polar o-HfO2 with 18.8% of the cations replaced by Dy and 4.69% of the O sites left vacant as compensation, fully relaxed, one Hf26Dy6O61 special quasirandom structure (SQS), single-domain, x_1 along the long axis and x_3 along P, with P referenced to fluorite by HSE06 (remark: not checked against measurements; the polar phase is strongly distorted) => d33 -0.5 pm/V, d31 0.5 pm/V, d32 -0.5 pm/V, d15 3.6 pm/V, d24 7.8 pm/V, d33,f piezo coefficient of a clamped thin film (c-axis direction) -0.48 pm/V
wurtzite GaN with Be on 8.33% of the cation sites and O on 8.33% of the anion sites, single-domain, fully relaxed Ga44Be4N44O4 supercell, one special quasi-random structure by PBEsol (remark: the same calculation in r2SCAN+rVV10 missed its lab check) => d33 2.6 pm/V, d31 -0.9 pm/V, d15 -1.7 pm/V, d33,f piezo coefficient of a clamped thin film (c-axis direction) 2.11 pm/V
Pca2₁ HfO2 with 12.5% Al on cation sites and 6.25% F on anion sites, fully relaxed, one Hf28Al4O60F4 special quasirandom structure (SQS), single-domain, x_1 along the long axis and x_3 along P, with P referenced to fluorite by LDA (remark: not checked against measurements; a more distorted form of the stress-free polar phase is lower; uncertain, as one strain is very soft) => d33 -1.4 pm/V, d31 -5.8 pm/V, d32 -2.1 pm/V, d15 -5.6 pm/V, d24 6.0 pm/V
polar orthorhombic HfO2 (space group Pca2_1) with 6.25% of the cations replaced by Y and 6.25% by Nb, fully relaxed, one Hf28Y2Nb2O64 special quasirandom structure (SQS), single-domain, x_1 along the long axis and x_3 along P, with P referenced to fluorite by r2SCAN+rVV10 (remark: not checked against measurements) => d33 -2.2 pm/V, d31 -3.0 pm/V, d32 -1.9 pm/V, d15 -2.5 pm/V, d24 7.3 pm/V, d33,f piezo coefficient of a clamped thin film (c-axis direction) -3.73 pm/V
polar orthorhombic (Pca21) ZrO2 with Ni on 9.38% of the cation sites and compensating vacancies on 4.69% of the O sites, stress-free, one quasi-random Zr29Ni3O61 cell, single domain, axis 1 the long one and 3 along the polarization as counted from fluorite by r2SCAN+rVV10 (remark: not checked against measurements) => d33 -1.2 pm/V, d31 5.6 pm/V, d32 -4.9 pm/V, d15 4.0 pm/V, d24 18.2 pm/V, d33,f piezo coefficient of a clamped thin film (c-axis direction) -1.65 pm/V
wurtzite GaN with Sr on 4.17% of the cation sites and Ti on 4.17% of the cation sites, stress-free, one quasi-random Ga44Sr2Ti2N48 cell, single domain by LDA (remark: the same calculation in r2SCAN+rVV10 missed its lab check) => d33 3.5 pm/V, d31 -1.7 pm/V, d15 -3.8 pm/V, d33,f piezo coefficient of a clamped thin film (c-axis direction) 2.48 pm/V
polar o-Hf0.5Zr0.5O2 with 12.5% of the cations replaced by Fe and 3.12% of the O sites left vacant as compensation, fully relaxed, one Hf14Zr14Fe4O62 special quasirandom structure (SQS), single-domain, x_1 along the long axis and x_3 along P, with P referenced to fluorite by PBEsol (remark: not checked against measurements) => d33 -1.9 pm/V, d31 -4.2 pm/V, d32 -3.2 pm/V, d15 -4.1 pm/V, d24 6.5 pm/V, d33,f piezo coefficient of a clamped thin film (c-axis direction) -4.10 pm/V